Computed values

compound  symmetry  case  method  remark  result
solid Li2(C10H18N3)2 (C10H18N3 has SMILES CN(C)Cc1ccc(CN(C)C)[n-]1)  -  molecular crystal, space group P21/c, Z = 4 in the primitive cell  rev-vdW-DF2  -  density 1.091 g/cm³; unit-cell length along the unique axis 9.690 angstrom
amorphous Ru48W12C40  -  melt-quenched  PBEsol  some light atoms bonded to each other; a learned potential made the glass  density 11.2 g/cm³
solid Y(C11H21Si2)3 (C11H21Si2 has SMILES C[Si](C)(C)c1cc[c-]([Si](C)(C)C)c1)  -  molecular crystal, space group P21/c, Z = 4 in the primitive cell  rev-vdW-DF2  -  density 1.174 g/cm³; unit-cell length along the unique axis 13.511 angstrom
solid C4N4S4Si (SMILES S=C=N[Si](N=C=S)(N=C=S)N=C=S)  -  molecular crystal, space group I41/a, Z = 8 in the primitive cell  rev-vdW-DF2  -  density 1.683 g/cm³; lattice constant a 14.894 Å; lattice constant c 18.531 Å; lowest Γ-point optical phonon wavenumber 26 cm⁻¹
Ta  Im-3m  random substitution of tantalum by silver, 6.0 defects per 100 lattice sites  PBEsol  -  density 16.8 g/cm³; volumetric strain with respect to the ideal crystal with an equal number of sites (error bar of at least 0.5 percentage points) -0.4 %
Na-substituted m-phase ZrO2 (P21/c) with a Na cation fraction of 6.25% and a compensating O-vacancy fraction of 4.69%  -  fully relaxed Zr30Na2O61 supercell, one special quasi-random structure  r2SCAN+rVV10  -  density 5.531 g/cm³; effective polar optical phonon frequency 344 cm⁻¹
amorphous Ti72Al18N10  -  melt-quenched  PBEsol  one sample is partly crystalline; a learned potential made the glass  density 4.41 g/cm³
tetragonal P42/nmc phase of ZrO2 with Y (12.5% of cation sites) and Si (6.25% of cation sites), charge-balanced by vacancies on 3.12% of the O sublattice  -  fully relaxed Zr26Y4Si2O62 supercell, one special quasi-random structure  r2SCAN+rVV10  the tetragonal cell is distorted, and is tetragonal only on average  density 5.795 g/cm³; effective polar optical phonon frequency 259 cm⁻¹